Calculated properties

amorphous TiO<sub>2</sub> surface with an OH density of 4.1 nm⁻², reaction O-H* + hexyne → O-(hexyne·H)* (hexyne = 3-hexyne), 10 Pa gas pressure, 1.46 nm² cell by transition-state theory on ωB97M-V//r2SCAN+rVV10 (remark: r2SCAN+rVV10 missed its lab check on sticking probabilities; one patch of a glass that a learned potential made; the product can fall back, so it assumes a further step that takes 1 s; the saddle may be that of another motion) -> lg(r<sub>net</sub> / s⁻¹) per site, competing pathways excluded, T = 150 °C -4.7, lg(r<sub>net</sub> / s⁻¹) per site, competing pathways excluded, T = 250 °C -4.5, lg(r<sub>net</sub> / s⁻¹) per site, competing pathways excluded, T = 350 °C -6.0, lg(r<sub>net</sub> / s⁻¹) per site, competing pathways excluded, T = 450 °C -7.3
wurtzite ZnO(10-10) (initially clean) at a coverage of 6.0 HBr/nm², periodic surface cell, 1.34 nm² in area by RPBE//r2SCAN+rVV10 (remark: a rebuilt layer, which a real surface needn't reach) -> vacuum level shift relative to the unmodified surface, referenced to the electrostatic potential deep in the slab 1.51 eV
GaAl7N8 (space group Cm), Ni on Ga's site, an ordered alloy by DD-RSH-CAM (remark: less sure for a partly filled d or f shell; this method missed its lab check) -> ε(1+/0) − E<sub>v</sub> 0.39 eV, E<sub>c</sub> − ε(1+/0) 5.60 eV, ε(0/1-) − E<sub>v</sub> 2.30 eV, E<sub>c</sub> − ε(0/1-) 3.69 eV
loss of one F atom from adsorbed SiH<sub>2</sub>F to the surface, forming SiH<sub>2</sub>* and F*, on Si-terminated MoSi<sub>2</sub>(112) in the tetragonal phase by RPBE//rev-vdW-DF2 -> activation energy (E<sub>a</sub>) relative to the adsorbed reactant state 0.90 eV
YAl3N4 (space group Cm), Co on Y's site, an ordered alloy, in the growth that favours it most, with chemical potentials relative to the elements of 0 eV for Co and -2.89 eV for Y by r2SCAN with HSE06 band edges (remark: the host itself is unstable; the chemical potentials are unsure; not checked against measurements) -> defect formation energy of the +2 charge state for E<sub>F</sub> at the valence band edge -1.72 eV, defect formation energy of the +1 charge state for E<sub>F</sub> at the valence band edge -1.16 eV, defect formation energy of the 0 charge state for E<sub>F</sub> at the valence band edge -0.11 eV, defect formation energy of the -1 charge state for E<sub>F</sub> at the valence band edge 2.22 eV, defect formation energy of the -2 charge state for E<sub>F</sub> at the valence band edge 6.65 eV, formation energy ΔE<sub>f</sub> with the Fermi level at the center of the bandgap -0.11 eV
cyclo[CH2CH2CH2CH2CH2CH] adsorbed on Ru(0001) by rev-vdW-DF2 -> Bader net charge Q<sub>ads</sub> -0.23 e, Δφ on adsorption at 1.02 nm² per adsorbate -0.91 eV, highest harmonic vibrational frequency of the adsorbate 2969 cm-1
amorphous Al<sub>2</sub>O<sub>3</sub> surface with an OH density of 7.2 nm⁻², reaction [C2H2N3]H* + MoCl5 → [C2H2N3]MoCl4* + HCl at a full inhibitor layer of 1,2,4-triazole (bound by triazole + OH* → C2H2N3* + H2O; 2.7 per nm²), less one molecule per cell,, 1.11 nm² of surface per supercell by rev-vdW-DF2//r2SCAN+rVV10 (remark: not checked against measurements; one patch of a glass that a learned potential made; the slab has a lower form) -> E(separated products) − E(separated reactants) 1.10 eV
β-Si<sub>3</sub>N<sub>4</sub>(0001) with a NH<sub>2</sub> coverage of 6.0 nm⁻² and a NH coverage of 6.0 nm⁻², etch step (*N)2(*NH)Si(NH2) + FNO(g) → (*N)2(*NH)SiF + NH2(NO)(g) (FNO replacing NH2), periodic surface cell, 1.50 nm² in area by transition-state theory on HSE06-D3(BJ)//r2SCAN+rVV10 with a CCSD(T) cluster correction (remark: r2SCAN+rVV10 missed its lab check on barriers; a lower path may exist) -> log10 of the rate per empty site in s⁻¹ for gas-phase reactant at 1 Torr crossing the barrier at 25 °C -9.6, log10 of the rate per empty site in s⁻¹ for gas-phase reactant at 1 Torr crossing the barrier at 250 °C -5.3, log10 of the rate per empty site in s⁻¹ for gas-phase reactant at 1 Torr crossing the barrier at 600 °C -2.9
monoclinic P21/c phase of ZrO<sub>2</sub> with 12.5% of its cations replaced by germanium atoms grouped on neighbouring sites, unstrained Zr<sub>28</sub>Ge<sub>4</sub>O<sub>64</sub> supercell by DFT-PBEsol -> ⟨ε^S⟩, static relative permittivity 21.0, lowest principal static dielectric constant at constant strain 17.8, middle eigenvalue of the static dielectric tensor at fixed strain 21.6, highest principal static relative permittivity at constant strain 23.7
NiSi (space group Pnma), one S atom captured by the Ni monovacancy by DFT-r2SCAN (remark: not checked against measurements) -> log₁₀ c<sub>v</sub> for 50% S trapping at 100 °C (c<sub>v</sub> in vacancies per host atom) -28.4, log₁₀ c<sub>v</sub> for 50% S trapping at 400 °C (c<sub>v</sub> in vacancies per host atom) -15.9, log₁₀ c<sub>v</sub> for 50% S trapping at 800 °C (c<sub>v</sub> in vacancies per host atom) -10.1
bare amorphous InGaZnO4, surface Ga atom (bonded to 4 O; 1.2 Å below the surface's top heavy atom; one of 4 alike) by r2SCAN+rVV10 (remark: one small patch, and a learned potential made the glass) -> minimum Ga–O bond length 1.78 Å, maximum bond distance r<sub>max</sub>(Ga–O) 1.92 Å
cubic BAs (space group F-43m), P on As's site, neutral, 1e20 defects/cm³ by PBEsol (partly with r2SCAN force constants) + T-matrix and Boltzmann transport (remark: the same calculation in r2SCAN missed its lab check) -> lattice thermal conductivity κ<sub>L</sub> at 300 K for a boundary mean free path of 20 nm 20.1 W m⁻¹ K⁻¹, lattice thermal conductivity κ<sub>L</sub> at 300 K for a boundary mean free path of 100 nm 61.8 W m⁻¹ K⁻¹, lattice thermal conductivity κ<sub>L</sub> at 300 K for a boundary mean free path of 1000 nm 154 W m⁻¹ K⁻¹
t-HfO<sub>2</sub>:Ca (P42/nmc) with 3.12% Ca on the cation sublattice and 1.56% charge-compensating V_O on the O sublattice, film constrained in plane to the (111) net of the polar phase, biaxially strained by -2%, own lowest-energy orientation, alloy modeled by one Hf<sub>31</sub>CaO<sub>63</sub> SQS by r2SCAN+rVV10 (remark: not checked against measurements; the tetragonal cell is distorted, and is tetragonal only on average) -> calculated energy gap (counting any defect levels) 4.6 eV
bare W(110), O atom (in C6H5CoO; bonded to C, and to W of the surface) of the adsorbed product of the step CoCp(CO)2 → Co(C5H5)(CO)* + CO*, coverage 0.88 per nm² by PBEsol ΔSCF on r2SCAN+rVV10 geometries (remark: its lab check passed, but had no case like this; the product may have lower forms) -> O 1s BE (vs. E<sub>F</sub>, one-point calibration to experiment) 530.88 eV
amorphous In-Ga-Zn oxide (In:Ga:Zn = 10:1:1), Ga atom (bonded to 5 O; 2.81 Å from the defect) at interstitial H (charge -1; as a hydroxyl; nearest metals In at 2.6 Å, Ga at 2.6 Å, Ga at 2.8 Å, In at 2.8 Å and In at 3.1 Å) by LAK on r2SCAN geometries (remark: such values missed their lab check; a learned potential made the glass; it may ionize in a larger cell; metals trap two of the electrons, and in HSE06 such forms are almost never as stable as charge +1; includes a lasting rearrangement of the glass) -> quadrupole interaction constant C_Q of the ⁷¹Ga nucleus 14.8 MHz
amorphous In-Zn oxide (In:Zn = 5:1), Zn atom (bonded to 4 O at 1.92 to 2.00 Å), defect-free, quenched sample 2 by DFT-r2SCAN (remark: such values missed their lab check; a learned potential made the glass) -> C_Q (e²qQ/h) of ⁶⁷Zn -20.9 MHz, electric field gradient asymmetry parameter 0.26
(2×1)-reconstructed Si<sub>0.5</sub>Ge<sub>0.5</sub>(100) with each dimer atom capped by one H, reaction Si-H* + AsH3 → Si-AsH2* + H2, 10 Pa gas pressure, 1.22 nm² cell by transition-state theory on HSE06-D3(BJ)//r2SCAN+rVV10 (remark: r2SCAN+rVV10 missed its lab check on sticking probabilities; one random arrangement of the alloy; with estimated vibrations) -> lg(r<sub>net</sub> / s⁻¹) per site, competing pathways excluded, T = 150 °C -18.9, lg(r<sub>net</sub> / s⁻¹) per site, competing pathways excluded, T = 250 °C -15.0, lg(r<sub>net</sub> / s⁻¹) per site, competing pathways excluded, T = 350 °C -12.3, lg(r<sub>net</sub> / s⁻¹) per site, competing pathways excluded, T = 450 °C -10.3
C at an interstitial site near the interface between (11-20)-oriented 4H-SiC and its SiO<sub>2</sub> overlayer, defect bonded to 1 O and 1 Si at q = +2 and to 1 O and 2 Si at q = -2, located in amorphous SiO<sub>2</sub> 2.2 Å from interface 1 by HISS (remark: one site in one model; one charge is only metastable; includes a wider rearrangement of the stack; not converged with the cell's size; the same calculation in HSE06 missed its lab check) -> -1/-2 CTL referenced to the 4H-SiC VBM 4.94 eV
adsorbate-free cubic-phase TaN(100) with structural distortion, Xe atom (bonded to Ta of the surface) of reacted XeF2 (split into Xe (on Ta) and 2 × F (on Ta)), at a coverage of 0.65/nm² by PBEsol ΔSCF on r2SCAN+rVV10 geometries (remark: its lab check passed, but had no case like this; the thin slab distorts; the surface is metastable, as it has a lower form; the slab is probably too thin, so it may be 0.4 eV off; other products may be lower) -> Xe 3d5/2 BE (vs. E<sub>F</sub>, one-point calibration to experiment) 671.18 eV
the gas-phase dissociative electron attachment e⁻ + Si2H3 → SiH2Si + H⁻, parent molecule: disilenyl radical by B2GP-PLYP-D3(BJ)//ωB97X-D3(BJ) (remark: not checked against measurements) -> thermochemical threshold at 0 K 2.21 eV
vacancy-compensated Dy-doped HfO<sub>2</sub> (monoclinic, P21/c) with 12.5% Dy on cation sites and 3.12% vacancies on O sites, relaxed lattice parameters and positions (zero stress), one Hf<sub>28</sub>Dy<sub>4</sub>O<sub>62</sub> SQS, no configurational averaging by DFT-HSE06 (remark: not checked against measurements) -> average high-frequency dielectric constant ε<sub>∞</sub> 4.17
adsorbed CO<sub>2</sub> on Mo(110) by detailed balance with unit sticking on r2SCAN+rVV10//rev-vdW-DF2 (remark: the same calculation in rev-vdW-DF2 missed its lab check on binding energies) -> log10 of the desorption rate constant in s⁻¹ at 200 °C -2.2, log10 of the desorption rate constant in s⁻¹ at 300 °C 1.1, log10 of the desorption rate constant in s⁻¹ at 400 °C 3.3
adsorbed CH<sub>3</sub>N(CH<sub>2</sub>)CH<sub>2</sub>CH(CH<sub>3</sub>)O on Ni(111) by rev-vdW-DF2 -> Bader net charge Q<sub>ads</sub> -0.62 e, Δφ on adsorption at 0.85 nm² per adsorbate -1.65 eV, highest harmonic vibrational frequency of the adsorbate 3020 cm-1
outward diffusion of O at the Rh(111) surface, the most weakly bound atom of an adsorbed layer of 5.3 O atoms/nm² (3 per cell), with the others left on the surface, from its most stable site up to 2.15 Å deep to that on the surface by r2SCAN+rVV10 on rescaled rev-vdW-DF2 geometries (remark: not checked against measurements; the slab may have a lower magnetic state) -> overall activation barrier E<sub>a</sub> (not ZPE-corrected) 0.16 eV